First-principles data

According to PET-OMat-S (machine-learned potential), Nb2TaVSi4Sb4 in I4mm, No. 107 has a C44 of 100.1 GPa, a VRH Poisson's ratio of 0.226, an isotropic aggregate VP of 5.720 km/s, a vt (polycrystal) of 3.405 km/s and a θD from the mean sound velocity of 427.4 K.
At the r²SCAN level, gallium(III) antimonide in Cmcm, No. 63 (remark: doubtful: it relaxed to a cell whose proportions differ from the given one's by over 8%) shows a N(E) within ~0.2 eV of EF of 0.425 states/eV per atom, an average Fermi velocity of 8.823 10⁵ m/s and a relative energy vs. the wurtzite polymorph of 256.8 meV atom⁻¹.